First-principles data

[r2SCAN meta-GGA] orthorhombic Nb5Ru6Cu in Immm, No. 71: absorption of a small sphere in water (400 to 700 nm) = 7.1 μm²/μm³, absorption of a small sphere in water (700 to 1350 nm) = 3.2 μm²/μm³
[r2SCAN meta-GGA] hexagonal TiCo6P4 in P-6m2, No. 187: net moment = 0.36 μB/atom
[r2SCAN meta-GGA] tetragonal Hf2AlBi3 in P-4m2, No. 115: mean Bader charge (Hf) = 1.32 e, mean Bader charge (Al) = 0.31 e, mean Bader charge (Bi) = -0.98 e
[r2SCAN+rVV10] monoclinic Rb2(OH)I in P21/m, No. 11: nearest neighbours (O–H) = 0.97 Å, nearest neighbours (Rb–O) = 2.68 Å, nearest neighbours (H–I) = 3.31 Å
[r2SCAN meta-GGA] tetragonal Ti4TaIn3 in I4/mmm, No. 139: shear modulus = 51.0 GPa, Young's modulus = 134 GPa, Poisson ratio = 0.31, density = 8.08 g/cm³, hydrostatic bulk modulus = 120 GPa, universal anisotropy index = 3.4
[r2SCAN meta-GGA] orthorhombic Pa2H5 in Ibam, No. 72: volume = 9.8 Å³/atom
[r2SCAN meta-GGA] monoclinic Cs5TlF6 in C2/m, No. 12: electrons per atom (filled shells, F 2p) = 5.8, band centre from the valence band top (filled shells, F 2p) = -1.31 eV
[r2SCAN meta-GGA] cubic CsCmO3 in Pm-3m, No. 221: net moment = 5 μB per formula unit, magnetisation = 0.69 T, spin polarisation at Fermi level = 100 %
[r2SCAN+rVV10] trigonal Cs3Hg2SnBr9 in P-3m1, No. 164: electrons per atom (filled shells, Sn 5p) = 1.6, electrons per atom (filled shells, Br 4p) = 5.6, band centre from the Fermi level (filled shells, Br 4p) = -2.79 eV
[r2SCAN meta-GGA] cubic Th3Ni3Sn4 in I-43d, No. 220: energy of formation = -0.64 eV/atom
[r2SCAN meta-GGA] hexagonal Sc3Co2In4 in P-6, No. 174: magnetisation = 0.045 T, spin polarisation at Fermi level = -35 %
[r2SCAN meta-GGA] monoclinic CePt2In2 in P21/m, No. 11: mean Bader basin volume (Ce) = 20.1 Å³, mean Bader basin volume (Pt) = 24.0 Å³, mean Bader basin volume (In) = 18.8 Å³